Task: estimate the HSE06+D3(BJ)//r²SCAN+rVV10 result for monolayer MoSe2 (remark: a thin slab's edges, which may be those of its other face).
Answer: valence band maximum relative to the vacuum level -5.72 eV and conduction band minimum relative to the vacuum level -3.81 eV

Task: estimate the HSE06//r²SCAN+rVV10 result for bare β-Si3N4(0001) (remark: the surface is metastable, as it has a lower form; a thin slab's edges, which may be those of its other face).
Answer: energy of the top of the valence band relative to the vacuum level -6.75 eV and conduction-band minimum (CBM) referenced to vacuum -3.03 eV

Task: estimate the HSE06 result for free-standing monolayer TiS3 (remark: such values missed their lab check).
Answer: EV relative to E_vac -5.76 eV

Task: estimate the HSE06//r²SCAN+rVV10 result for fluorinated anatase TiO2(101), with 5.2 terminal F and 5.2 bridging F per nm² (remark: a thin slab's edges, which may be those of its other face).
Answer: energy of the top of the valence band relative to the vacuum level -10.46 eV and conduction-band minimum (CBM) referenced to vacuum -6.49 eV

Task: estimate the r²SCAN+rVV10 result for bare hexagonal La2O3(0001) (remark: a thin slab's edges, which may be those of its other face).
Answer: energy of the top of the valence band relative to the vacuum level -5.74 eV and conduction-band minimum (CBM) referenced to vacuum -1.34 eV

Task: estimate the HSE06//r²SCAN+rVV10 result for bare NiO(100) (remark: no Hubbard U; a thin slab's edges, which may be those of its other face).
Answer: energy of the top of the valence band relative to the vacuum level -5.59 eV and conduction-band minimum (CBM) referenced to vacuum -2.00 eV

Task: estimate the r²SCAN+rVV10+SOC result for free-standing monolayer 1T-ZrS2 (remark: such values missed their lab check).
Answer: EV relative to E_vac -6.76 eV

Task: estimate the r²SCAN+rVV10 result for free-standing monolayer MoS2 (2H) under 2% biaxial compression (remark: such values missed their lab check).
Answer: EV relative to E_vac -6.10 eV

Task: estimate the r²SCAN+rVV10 result for GaAs(100)-(2×2), ending in As dimers with one H each (remark: a thin slab's edges, which may be those of its other face).
Answer: energy of the top of the valence band relative to the vacuum level -4.94 eV and conduction-band minimum (CBM) referenced to vacuum -3.65 eV

Task: estimate the HSE06 result for free-standing monolayer WS2 (2H) under 4% biaxial tension (remark: such values missed their lab check).
Answer: EV relative to E_vac -5.89 eV

Q: What does HSE06//r²SCAN+rVV10 give for amorphous Al2O3 with 7.2 F per nm² (remark: one small patch, and a learned potential made the glass; the surface is metastable, as it has a lower form; a thin slab's edges, which may be those of its other face)?
A: The energy of the top of the valence band relative to the vacuum level is -9.28 eV and the conduction-band minimum (CBM) referenced to vacuum is -3.71 eV.

Task: estimate the r²SCAN+rVV10 result for bare monoclinic HfO2(001) (remark: the surface is metastable, as it has a lower form; a thin slab's edges, which may be those of its other face).
Answer: energy of the top of the valence band relative to the vacuum level -7.39 eV and conduction-band minimum (CBM) referenced to vacuum -3.16 eV

Q: What does r²SCAN+rVV10 give for dried amorphous SiO2, with strained, exposed Si and 1.4 free OH per nm² (remark: one small patch, and a learned potential made the glass; the surface is metastable, as it has a lower form; a thin slab's edges, which may be those of its other face)?
A: The energy of the top of the valence band relative to the vacuum level is -8.00 eV and the conduction-band minimum (CBM) referenced to vacuum is -2.19 eV.

Q: What does rev-vdW-DF2 give for free-standing monolayer 1T-HfSe2 (remark: such values missed their lab check)?
A: The EV relative to E_vac is -5.69 eV.

Q: What does HSE06//r²SCAN+rVV10 give for bare Si(100), with buckled dimers (p(2×2)) (remark: a thin slab's edges, which may be those of its other face)?
A: The energy of the top of the valence band relative to the vacuum level is -5.49 eV and the conduction-band minimum (CBM) referenced to vacuum is -4.79 eV.

Task: estimate the dielectric-dependent range-separated hybrid r²SCAN result for free-standing monolayer WSSe (Janus 2H) (remark: such values missed their lab check).
Answer: EV relative to E_vac -6.12 eV